Calculated properties

r²SCAN gives AuBS2 (I-42d) an electron effective mass of 0.23 m₀. SOGGA11 gives ZnGaInO4 (R3m) (-0.5% biaxial strain in the (10-10) plane) a volume of 12.0 Å³/atom.